First-principles data

| formula | space group | system | theory | remark | result |
|---|---|---|---|---|---|
| wurtzite AlN | P63mc | C on N's site next to a vacancy of Al, net spin 0 μB at charge +2 and 1 μB at charge +1 | r²SCAN | it has rearranged away from the named sites; the same atoms are lower as another defect; one charge is never the lowest (negative U); an unsure charge correction; such values missed their lab check | relaxation energy in charge state +2, from the equilibrium geometry of charge state +1 1.08 eV; mean number of phonons emitted (Huang–Rhys factor) on relaxing in charge state +2 from the charge +1 geometry 14; effective phonon energy ħΩ in charge state +2, along the +2/+1 configuration coordinate 70 meV; relaxation energy in charge state +1, from the equilibrium geometry of charge state +2 1.11 eV; mean number of phonons emitted (Huang–Rhys factor) on relaxing in charge state +1 from the charge +2 geometry 16; effective phonon energy ħΩ in charge state +1, along the +2/+1 configuration coordinate 66 meV |
| wurtzite GaN | P63mc | Ge on Ga's site next to a vacancy of N, net spin 0 μB at charge +2 and 1 μB at charge +1, in a metastable form at charge +1 | HSE | the pair isn't bound at some charges; such values missed their lab check | relaxation energy in charge state +2, from the equilibrium geometry of charge state +1 0.75 eV; mean number of phonons emitted (Huang–Rhys factor) on relaxing in charge state +2 from the charge +1 geometry 33; effective phonon energy ħΩ in charge state +2, along the +2/+1 configuration coordinate 20 meV; relaxation energy in charge state +1, from the equilibrium geometry of charge state +2 0.77 eV; mean number of phonons emitted (Huang–Rhys factor) on relaxing in charge state +1 from the charge +2 geometry 32; effective phonon energy ħΩ in charge state +1, along the +2/+1 configuration coordinate 21 meV |
| GaAs | - | $\mathrm{Ga_{As}}$–$\mathrm{Vac_{As}}$ complex, net spin moment: 0 μB for charge +1, 1 μB for charge 0, metastable defect configuration for charge 0 | HISS | such values missed their lab check | relaxation energy in charge state +1, from the equilibrium geometry of charge state 0 0.49 eV; mean number of phonons emitted (Huang–Rhys factor) on relaxing in charge state +1 from the charge 0 geometry 43; effective phonon energy ħΩ in charge state +1, along the +1/0 configuration coordinate 11 meV; relaxation energy in charge state 0, from the equilibrium geometry of charge state +1 0.75 eV; mean number of phonons emitted (Huang–Rhys factor) on relaxing in charge state 0 from the charge +1 geometry 49; effective phonon energy ħΩ in charge state 0, along the +1/0 configuration coordinate 15 meV |
| rutile SnO2 | P42/mnm | vanadium (V, which isn't a vacancy) on Sn's site, net spin 1 μB at charge 0 and 2 μB at charge -1 | HSE | such values missed their lab check | relaxation energy in charge state 0, from the equilibrium geometry of charge state -1 0.87 eV; mean number of phonons emitted (Huang–Rhys factor) on relaxing in charge state 0 from the charge -1 geometry 12; effective phonon energy ħΩ in charge state 0, along the 0/-1 configuration coordinate 69 meV; relaxation energy in charge state -1, from the equilibrium geometry of charge state 0 0.87 eV; mean number of phonons emitted (Huang–Rhys factor) on relaxing in charge state -1 from the charge 0 geometry 12; effective phonon energy ħΩ in charge state -1, along the 0/-1 configuration coordinate 67 meV |
| bixbyite Sc$_2$O$_3$ | - | $\mathrm{F_{O}}$ center, spin state with total moment 1 μB for defect charge 0 and 0 μB for defect charge -1 | r²SCAN | one charge would lose its carrier to a band; from an extrapolated curve; such values missed their lab check | relaxation energy in charge state -1, from the equilibrium geometry of charge state 0 0.61 eV; mean number of phonons emitted (Huang–Rhys factor) on relaxing in charge state -1 from the charge 0 geometry 12 |
| Si | - | $\mathrm{Au_{Si}}$–$\mathrm{S_{Si}}$ complex, spin state with total moment 1 μB for defect charge 0 and 0 μB for defect charge -1 | DD-r²SCAN | such values missed their lab check | relaxation energy in charge state 0, from the equilibrium geometry of charge state -1 0.14 eV; mean number of phonons emitted (Huang–Rhys factor) on relaxing in charge state 0 from the charge -1 geometry 8.9; effective phonon energy ħΩ in charge state 0, along the 0/-1 configuration coordinate 16 meV; relaxation energy in charge state -1, from the equilibrium geometry of charge state 0 0.12 eV; mean number of phonons emitted (Huang–Rhys factor) on relaxing in charge state -1 from the charge 0 geometry 8.1; effective phonon energy ħΩ in charge state -1, along the 0/-1 configuration coordinate 15 meV |
| C | Fd-3m | B on C's site next to a vacancy of C, net spin 1 μB at charge -2 and 0 μB at charge -3 | HSE | the pair isn't bound at some charges; an unsure charge correction; such values missed their lab check | relaxation energy in charge state -2, from the equilibrium geometry of charge state -3 0.20 eV; mean number of phonons emitted (Huang–Rhys factor) on relaxing in charge state -2 from the charge -3 geometry 3.3; effective phonon energy ħΩ in charge state -2, along the -2/-3 configuration coordinate 61 meV; relaxation energy in charge state -3, from the equilibrium geometry of charge state -2 0.18 eV; mean number of phonons emitted (Huang–Rhys factor) on relaxing in charge state -3 from the charge -2 geometry 3.2; effective phonon energy ħΩ in charge state -3, along the -2/-3 configuration coordinate 58 meV |
| m-HfO$_2$ | - | $\mathrm{Ba_{Hf}}$–$\mathrm{F_{O}}$ complex, O site in a shell of 3 Hf, mean radius 2.08 Å, charge states -2 and -3 with net moments of 1 μB and 0 μB respectively | DD-r²SCAN | it has rearranged away from the named sites; one charge is never the lowest (negative U); such values missed their lab check | relaxation energy in charge state -2, from the equilibrium geometry of charge state -3 0.91 eV; mean number of phonons emitted (Huang–Rhys factor) on relaxing in charge state -2 from the charge -3 geometry 25; effective phonon energy ħΩ in charge state -2, along the -2/-3 configuration coordinate 29 meV; relaxation energy in charge state -3, from the equilibrium geometry of charge state -2 0.82 eV; mean number of phonons emitted (Huang–Rhys factor) on relaxing in charge state -3 from the charge -2 geometry 21; effective phonon energy ħΩ in charge state -3, along the -2/-3 configuration coordinate 30 meV |
| HfZrO4 | Pc | vacancy of O next to interstitial H, on the O site with 2 Hf + 2 Zr neighbours at a mean 2.19 Å, net spin 0 μB at charge -1 and 1 μB at charge -2, in a metastable form at charge -2 | HISS | such values missed their lab check | relaxation energy in charge state -1, from the equilibrium geometry of charge state -2 0.90 eV; mean number of phonons emitted (Huang–Rhys factor) on relaxing in charge state -1 from the charge -2 geometry 23; effective phonon energy ħΩ in charge state -1, along the -1/-2 configuration coordinate 32 meV; effective phonon energy ħΩ in charge state -2, along the -1/-2 configuration coordinate 30 meV |
| zinc-blende ZnSe | F-43m | Se on Zn's site, net spin 1 μB at charge +1 and 0 μB at charge 0 | HSE | such values missed their lab check | relaxation energy in charge state +1, from the equilibrium geometry of charge state 0 0.37 eV; mean number of phonons emitted (Huang–Rhys factor) on relaxing in charge state +1 from the charge 0 geometry 24; effective phonon energy ħΩ in charge state +1, along the +1/0 configuration coordinate 14 meV; relaxation energy in charge state 0, from the equilibrium geometry of charge state +1 0.56 eV; mean number of phonons emitted (Huang–Rhys factor) on relaxing in charge state 0 from the charge +1 geometry 35; effective phonon energy ħΩ in charge state 0, along the +1/0 configuration coordinate 15 meV |
| beta-Si$_3$N$_4$ | - | $\mathrm{Al_{Si}}$–$\mathrm{H_{i}}$ complex, net spin moment: 0 μB for charge 0, 1 μB for charge -1, metastable defect configuration for charge 0 | DD-r²SCAN | a lower electronic state was found; one charge is never the lowest (negative U); such values missed their lab check | relaxation energy in charge state 0, from the equilibrium geometry of charge state -1 4.79 eV |
| 4H-SiC | P63mc | C on Si's site next to P on Si's site, on the quasi-cubic site of Si and the quasi-cubic site of Si, net spin 0 μB at charge +1 and 1 μB at charge 0 | HISS | one charge is never the lowest (negative U); such values missed their lab check | relaxation energy in charge state +1, from the equilibrium geometry of charge state 0 1.36 eV; mean number of phonons emitted (Huang–Rhys factor) on relaxing in charge state +1 from the charge 0 geometry 18; effective phonon energy ħΩ in charge state +1, along the +1/0 configuration coordinate 74 meV; effective phonon energy ħΩ in charge state 0, along the +1/0 configuration coordinate 49 meV; PL FWHM (0 K, hole capture, initial charge 0) 0.39 eV |